{"compound": "α-cristobalite SiO2(101) at a hydroxyl coverage of 4.9 nm⁻² (one OH per silanol Si)", "system": "reaction O-SnCl3* + H2O → O-SnCl2(OH)* + HCl (co-reactant's ligand exchange; following O-H* + SnCl4 → O-SnCl3* + HCl; the grafted Sn is bonded to one O of the surface), simulation box cross-sectional area: 1.63 nm2", "method": "r2SCAN+rVV10", "highest occupied level of the slab (before the step, relative to vacuum) [eV]": -8.24, "lowest unoccupied level of the slab (before the step, relative to vacuum) [eV]": -3.89, "change in the cell's outward dipole (at the transition state, from the surface before the step) [e Å]": 0.04}
{"compound": "monoclinic ZrO2", "system": "point defect Mn_Zr, total spin moment of 3 μB in the 0 charge state and 4 μB in the -1 charge state", "method": "HSE06", "transition level above valence band (0/-1) [eV]": 1.88, "transition level below conduction band (0/-1) [eV]": 3.41}
{"compound": "layered hexagonal phase of ZnO with a beryllium cation fraction of 8.33%, constrained to stay flat", "system": "film constrained in plane to the (0001) net of the wurtzite phase, equibiaxial strain 0%, alloy modeled by one Zn44Be4O48 SQS", "method": "PBEsol", "remark": "not checked against measurements", "energy relative to the wurtzite film [meV per formula unit]": 240.2}
{"compound": "interstitial O in amorphous InGaZnO4 of low density (5.53 g/cm³)", "system": "charge -2, as an oxide ion, with O bonded to Zn at 1.92 Å, In at 2.05 Å, In at 2.18 Å", "method": "r2SCAN", "remark": "a learned potential made the glass", "highest harmonic wavenumber of the defect's atoms, with the host held [cm-1]": 557, "Bader charge of that O [e]": -1.28}
{"compound": "second intermediate in the aqueous cleavage of the Si-N bond of Si(NHSiH3)2(NH2)-NHSiH3 (a cluster model of silicon nitride) by OH⁻ with N(CH3)4⁺", "system": "3 further explicit waters, etchant at 1 mol/L, its parts already together, associative path; at this point: adduct", "method": "B3LYP-D4/C-PCM", "Si-N distance (bond to the leaving group) [Å]": 2.153, "Si-O distance (new bond) [Å]": 1.747, "angle between the new bond and the bond to the leaving group [degrees]": 176}
{"compound": "orthorhombic Hf0.5Zr0.5O2(100) on amorphous SiO2", "system": "Si atom (bonded to 3 O at 1.63 to 1.65 Å and 1 Si at 2.39 Å; 1.4 Å from the defect's centre; 4.1 Å into the amorphous SiO2 from the interface) at an O vacancy (charge 0; 3.0 Å into the amorphous SiO2 from the interface) in a stack", "method": "PBEsol ΔSCF on HSE06 geometries", "remark": "atoms' shifts narrowly missed their lab check; one small model of the interface; the alloy is an ordered stand-in; the frozen core made Si's shifts 12% too large in test molecules", "core-level Si 2p binding-energy shift (relative to the same atom without the defect) [eV]": -0.59, "initial-state part of the Si 2p shift (relative to the same atom without the defect) [eV]": -0.17, "final-state (screening) part of the Si 2p shift (relative to the same atom without the defect) [eV]": -0.42}
{"compound": "clean (111) surface of iridium", "system": "C atom (bonded to 3 H and Si; one of 2 alike) of intact adsorbed SiMe2Cl2, coverage 0.98 × 10¹⁴ cm⁻²", "method": "PBEsol ΔSCF on r2SCAN+rVV10 geometries", "remark": "not checked against measurements; at best metastable, as a reacted form is lower", "core-level C 1s binding-energy shift (relative to C bonded to 3 H and Si in gaseous SiMe2Cl2, after adding the adsorbate-free surface's work function) [eV]": -1.05}
{"compound": "Si3H8* → SiH3SiHSiH3* + H* on Si-terminated HfSi(210) (b < c < a)", "method": "optB88-vdW//rev-vdW-DF2", "remark": "the same calculation in rev-vdW-DF2 missed its lab check; an adsorbate has partly split; the barrier may be too low, as DFT didn't follow the whole path", "activation barrier from the adsorbed reactant [eV]": 0.62}